Computed values

When brownmillerite-type Sr2In2O5 (+2.4% biaxial strain in (100), no Poisson relaxation) is calculated with r2SCAN (remark: without LO-TO splitting), the highest zone-center phonon is 631 cm-1. We ran r2SCAN on SrCu (No. 63) and found that its volume is 28 Å³/atom. We ran PBEsol on alpha-SnS (Pnma) (+1.2% biaxial strain in the (010) plane) (remark: doubtful: it relaxed to a cell whose proportions differ from the given one's by over 8%; without LO-TO splitting) and found that its highest zone-center phonon is 272 cm-1. We ran HSE06 on KIBr (No. 12) and found that its hole mass (harmonic mean over directions) is 2.093 m_e, its highest zone-centre vibration of the computed cell is 178.6 cm⁻¹ and its energy of mixing from KBr2 and KI2 in the C2/m structure is -45.07 meV/atom. When Mg3ZnO4 (C2/m) (+1.6% biaxial strain in the (010) plane) is calculated with rigid-ion Morse (force field), the energy relative to the unstrained cell is 5.060 meV/atom and the mean in-plane stress, positive in tension is 5.286 GPa. When Ta2Ru (No. 164) is calculated with r²SCAN+SOC (remark: doubtful: it includes the strain energy of another functional's geometry), the formation energy is -0.3 eV/atom. When V3Zn6Al2Ga (No. 12) (under biaxial strain of -1.5% in the (001) plane) is calculated with r²SCAN+SOC, the volume is 13 Å³/atom. When W2Se3Te (P3m1) (-3% biaxial strain in the (0001) plane) is calculated with M06-SX, the calculated band gap is 1.6 eV.